Within SevenNet-0 (machine-learned potential), cubic InLa2Ge (space group Fm-3m, #225) is found to have a lowest zone-center optical phonon frequency (negative if imaginary) of 46.24 cm^-1.
Within PBEsol, CdZnSeTe (space group I212121) is found to have a heat of formation of -0.5 eV per atom.
tetragonal Zn2CdMg (space group I4/mmm, #139) was studied in r2SCAN, where its ρ × λ parallel to the c axis equals 7.457 10⁻¹⁶ Ω m².
Within HSE06, GaAlAsSb (space group R3m) (-3% biaxial strain in the (0001) plane) is found to have a computed E_g of 0.3 eV.
Within r2SCAN+D3(BJ), BiSb3Se6 (space group Pm) is found to have a lowest zone-center optical phonon frequency (negative if imaginary) of 42.26 cm^-1.
Within vdW-DF3-opt1, trigonal SnSi7 (space group P3m1, #156) (-2.4% uniaxial strain parallel to [1-100]) is found to have a near-Fermi-level density of states (DOS, window half-width ≈ 0.2 eV) of 0.086 states/eV per atom.
Within r2SCAN, orthorhombic Al4InSb5 (space group Imm2, #44) is found to have a mean atomic volume of 30 Å^3/atom.
YAgSi (space group P-6m2) was studied in r2SCAN, where its near-Fermi-level density of states (DOS, window half-width ≈ 0.2 eV) equals 0.465 states/eV per atom, its mean carrier speed at the Fermi energy equals 5.940 10⁵ m/s, its VRH shear modulus G equals 42.17 GPa, its isotropic Young's modulus in the Voigt–Reuss–Hill (VRH) scheme equals 107.8 GPa, its elastic constant C11 equals 196.8 GPa and its elastic constant C12 equals 67.07 GPa.
Within r2SCAN, tetragonal AlHg3La (space group I4mm, #107) (with the lattice vectors of LaZn3Al) is found to have a near-Fermi-level density of states (DOS, window half-width ≈ 0.2 eV) of 0.349 states/eV per atom.
Within PBEsol, CsO4I (space group F-43m) is found to have a lowest zone-center optical phonon frequency (negative if imaginary) of -84.28 cm^-1, a mean high-frequency relative permittivity of 2.464, a long-wavelength index of refraction (isotropic average) of 1.570 and a signed birefringence (n_ε − n_ω) of 0.000.
Within r2SCAN, BaYSe2F (space group P4/mmm) (-2% biaxial strain in the (001) plane) is found to have a static k value of 23.
Within r2SCAN, Ir2SbAsSe2 (space group P21) is found to have a lowest zone-center optical phonon frequency (negative if imaginary) of 108.7 cm^-1, a mean high-frequency relative permittivity of 15.78 and a long-wavelength index of refraction (isotropic average) of 3.972.